Calculated properties

1. atomic Si adsorbed on Si-terminated tetragonal WSi2(112) precovered with 14.5 Si per nm², 1.24 nm² of surface per periodic cell: rev-vdW-DF2 (remark: the search may have missed a lower arrangement of the layer) shortest Si-Si bond length at the adsorbate/surface interface 2.30 angstrom
2. SiHCl2 adsorbed on Si-terminated TaSi2(10-12) precovered with 7.9 CH3 per nm², 1.53 nm² cell: rev-vdW-DF2 (remark: the surface itself rearranges; the layer rearranges into a higher form than its reference, and a lower one may exist; an adsorbed state may be short-lived; the layer has a lower arrangement that the search missed) shortest Si-Si bond length at the adsorbate/surface interface 2.63 angstrom, smallest bond length between Si of the adsorbate and Ta of the surface 2.66 angstrom, smallest bond length between H of the adsorbate and Ta of the surface 1.89 angstrom, maximum Cl-Si bond length within the adsorbate 2.18 angstrom, intra-adsorbate Si–H bond length 1.68 angstrom